We ran r2SCAN meta-GGA on CuPd₉Cr₂ in P4/mmm and found that its volume is 15 Å³/atom.
We ran r2SCAN meta-GGA on Ag₃La in Pmmn and found that its volume is 23 Å³/atom.